DFT results

orthorhombic Si2CN4 (Aea2, #41), +1% strain along [010], no Poisson relaxation | SevenNet-l3i5 (machine-learned potential) | energy difference ΔE with respect to the unstrained lattice: 1.715 meV per atom | uniaxial stress σ (positive in tension): 4.106 GPa
tetragonal Cs2CuAuCl2Br4 (I4/mmm, #139), -2% axial strain in the [100] direction | MACE-MPA-0 (machine-learned potential) | energy difference ΔE with respect to the unstrained lattice: 0.438 meV per atom | uniaxial stress σ (positive in tension): -0.207 GPa
Ge2STe (R3m), +1.5% biaxial strain in the (0001) plane | r²SCAN | energy difference ΔE with respect to the unstrained lattice: 3.037 meV per atom | avg. in-plane stress (+ = tension): 1.327 GPa
φ-AgIn2 (I4/mcm), +1.5% uniaxial strain along [110] | r²SCAN (remark: doubtful: the k-mesh, or the interpolation on it, may be too coarse) | energy difference ΔE with respect to the unstrained lattice: 0.096 meV per atom | uniaxial stress σ (positive in tension): 0.220 GPa